DFT results

We ran HISS on oxygen interstitial near the heterointerface of an amorphous HfO2 film on amorphous In2O3 (1.7 Å into the amorphous HfO2 from interface 2, bonded to 2 In + 1 O at charge +2, bonded to 2 Hf + 1 In at charge -2, Fermi level at the VBM of amorphous In2O3, against O2 molecules) (remark: one site in one model; not converged with the cell's size; its depth differs with its charge; not checked against measurements) and found that its formation energy for a defect charge of +2 is -3.18 eV. We ran BEEF-vdW on rev-vdW-DF2 geometries on an ordered monolayer of the phosphonic acid C12H27O3P (R-PO(OH)2 → RPO3H* + H*, R = dodecyl, H* on a surface anion) on bare AlN(10-10) (2.59 molecules per nm², 2 per cell) (remark: this kind of calculation missed its lab check; such changes were mostly too negative; protons moved, so the layer isn't quite the equation's product) and found that its work function shift ΔΦ on coating (vacuum-level step, excluding band bending) is 1.28 eV. When perovskite SrHfO3 with 2 Gd for Sr and 1 Sr vacancy in 8 formula units (lowest arrangement found, stress-free, space group Pm, pseudocubic axes a ≤ b ≤ c, single domain at 0 K and fixed strain) is calculated with DFT-LDA (remark: the same calculation in r2SCAN+rVV10 missed its lab check), the isotropic average of the static dielectric tensor is 23.3, the static dielectric constant ε0 in the a direction is 25.4, the static permittivity in the b direction is 22.8 and the static dielectric constant along c is 21.7. When the band of the rock of CH3 bonded to Si (the 3rd highest in wavenumber of 3 such; one mode per cell) at the reacting site after the step SiMe3* → SiMe2* + Me* (earlier: SiMe3(NMe2) dissociates at its bond to NMe2) on clean (111) surface of iridium (simulation cell of 1.0 nm²) is calculated with rev-vdW-DF2 (remark: such values missed their lab check in r2SCAN+rVV10; the product may have lower forms), the ν̃_harm is 686 cm⁻¹. We ran rev-vdW-DF2 on HfH(NH2)Cl(a) → HfHCl(a) + NH2(a), HfN(100), Hf/N termination (remark: this method puts whole depositions too far uphill) and found that its reaction energy at infinite separation of the adsorbed species is 0.81 eV. We ran r2SCAN-D4/SMD//B3LYP-D4 on the Ge-H bond cleavage of cluster GeH(SiH3)2-H (SiGe model) by HF(aq) with H3O⁺(aq) (1 M pre-complexed etchant, +3 explicit H2O, direct reaction, no adduct formed) (remark: this method missed its lab check; ωB97M-V's barriers for Ge and SiGe are far above those from measured etch rates) and found that its activation free energy at 25 °C (largest rise from the reactants or any earlier minimum) is 125.5 kJ/mol and its log10 of the Eyring rate constant per bond (s⁻¹) at 25 °C and 1 M preassociated etchant is -9.2. When Ca on Hf's site next to Nb on Hf's site in monoclinic HfO2 in P21/c (charge -1) is calculated with r²SCAN (remark: such values missed their lab check), the initial-state O 1s ΔBE referenced to the defect-free host (1 atom, distance to defect center 3.2 Å, algebraic minimum over 2 nonequivalent sites at that distance) is -0.57 eV, the O 1s BE shift vs. defect-free bulk in the initial-state approximation (single atom 3.2 Å from the defect centre, higher-valued of 2 environments at this distance) is -0.25 eV, the O 1s EB(defective) − EB(pristine) in the initial-state picture for an atom 3.4 Å from the defect centre is -0.02 eV, the O 1s EB(defective) − EB(pristine) in the initial-state picture for an atom 3.5 Å from the defect centre is -0.65 eV, the O 1s EB(defective) − EB(pristine) in the initial-state picture for an atom 3.8 Å from the defect centre is 0.06 eV and the O 1s EB(defective) − EB(pristine) in the initial-state picture for an atom 3.9 Å from the defect centre is -0.64 eV. When an interstitial Y atom in hydrogenated amorphous carbon (a-C:H) containing 36 at.% H (q = +1 e, averaged over the simulation cells) is calculated with r²SCAN (remark: the glass is a bond-switching model; an electronic state is unsure), the Bader charge of Y at the transition state of migration is 1.87 e, the total spin moment at the transition state (TS) of the hop is 0.0 Bohr magnetons, the nearest-neighbour distance of Y at the migration saddle point is 1.92 Å and the saddle-point strain energy of the amorphous network during migration is 2.69 eV. We ran TASK on V_Ge near the interface of HfO2 over SiO2 on Si0.5Ge0.5(001) biaxially strained to Si (1.7 Å into the Si0.5Ge0.5 from interface 1, the upper (001) face of Si0.5Ge0.5 against SiO2, site bonded to 4 Si) (remark: one site in one model; a nearby site is lower; a lower state of another sort isn't counted; includes a wider rearrangement of the stack; not converged with the cell's size; the same calculation in HSE06 missed its lab check) and found that its -1/-2 CTL relative to the Si0.5Ge0.5 VBM is 0.67 eV. When the reaction Ni(CO)* → Ni* + CO* on Al-terminated NiAl(100) is calculated with optB88-vdW//rev-vdW-DF2 (remark: this method puts whole depositions too far uphill), the reaction energy at infinite separation of the adsorbed species is 0.16 eV. We ran r²SCAN on an In atom (bonded to 5 O and 1 H; to 6 O without the defect; 2.03 Å from the defect) at an O vacancy holding one H (charge -1; as H on metal; the missing O was bonded to 2 In and 2 Ga; nearest metals In at 1.9 Å, Ga at 2.1 Å, In at 2.2 Å, Ga at 2.3 Å and Ga at 3.4 Å) in amorphous ternary oxide containing indium and gallium in a mole ratio of 2 to 1 (remark: such values missed their lab check, which had only other elements; a learned potential made the glass; it may ionize in a larger cell; metals trap two of the electrons, and in HSE06 such forms are almost never as stable as charge +1; includes a lasting rearrangement of the glass) and found that its ¹¹⁵In quadrupole coupling C_Q (eQV_zz/h) is -287 MHz and its quadrupolar asymmetry parameter ηQ is 0.46. We ran r2SCAN on r2SCAN+rVV10 geometries on a C atom (bonded to H, 2 C and Pt) of intact adsorbed Pt(MeCp)Me3 on clean Ge(100)-p(2×2) with buckled dimers (0.78 nm⁻² coverage) (remark: partly dissociated, with a bond stretched by over 18%; at best metastable, as a reacted form is lower; less sure, as electrons probably drifted into a level that the hole pulls down) and found that its Bader atomic charge q(C) in the core-hole final state, hole charge counted is -1.22 e and its adsorbate's uptake of Bader electrons in response to core ionisation (overstates the charge transfer) is 0.40.